First-principles data

| Crystal | Space group | System | Method | Remark | Result |
|---|---|---|---|---|---|
| monoclinic AlZnPd3Ca | P2/m | - | DFT (PBEsol) | without LO-TO splitting | highest zone-center phonon frequency 333 cm-1 |
| monoclinic Pt2SnHfSe8 | P2/m | uniaxial strain ε = -1.2% along [100] | r2SCAN+D3(BJ) | - | longest distance from Se to its first shell of neighbours 2.692 Å; mean transverse strain 0.344 % |
| rhombohedral Nb3Zr3N4 | R32 | - | DFT (PBEsol) | - | bulk modulus 251 GPa |
| orthorhombic FeV5 | Cmmm | - | DFT (r2SCAN) | - | density 6.871 g/cm³; mean distance to the nearest neighbour 2.500 Å; lattice constant a 4.149 Å; lattice constant b 8.834 Å; lattice constant c 4.095 Å; mean distance from the Fe site to its 8 nearest neighbours 2.511 Å |
| Al4AsSbBi2 | P2/m | at 2 GPa | hybrid DFT (HSE06) | - | density of states within about 0.2 eV of the Fermi level 0.365 states/eV per atom |
| AuMnS2 | R-3m | - | SevenNet-l3i5 (machine-learned potential) | - | formation energy -0.47 eV/atom |
| trigonal ordered Cd0.75Hg0.25Se | P3m1 | - | DFT (PBEsol) | - | lowest optical phonon at the zone centre (negative if imaginary) 22.35 cm⁻¹; mean lattice thermal conductivity at 300 K 2.265 W/(m K); lattice thermal conductivity across the c axis at 300 K 2.464 W/(m K); lattice thermal conductivity along the c axis at 300 K 1.867 W/(m K); mean lattice thermal conductivity at 300 K with a single isotope of each element 2.296 W/(m K) |
| AuIrS2 | R-3m | - | DFT (r2SCAN) | - | computed band gap 1.30 eV |
| tetragonal Cd2MgBeTe4 | P-42m | -1.6% (001) biaxial strain | PET-OMAD-S (machine-learned potential) | - | volume 30.2 Å³/atom |
| SrPdH6 | R-3m | - | DFT (PBEsol) | - | elastic constant C13 22.10 GPa; elastic constant C33 62.82 GPa; elastic constant C44 24.97 GPa; Poisson's ratio (Hill average) 0.226; longitudinal speed of sound in a polycrystal 4.122 km/s; transverse speed of sound in a polycrystal 2.453 km/s |
| Y2CN2O2 | P63/mmc | +2.25% uniaxial strain along [0001], other dimensions held | DFT (PBEsol) | - | lowest optical phonon at the zone centre (negative if imaginary) 33.07 cm⁻¹; mean electronic relative permittivity 4.105; long-wavelength refractive index (mean over directions) 2.026; birefringence (extraordinary less ordinary index) 0.315 |
| monoclinic Sn4HfS10 | C2/m | - | rVV10 | - | formation energy -0.71 eV/atom |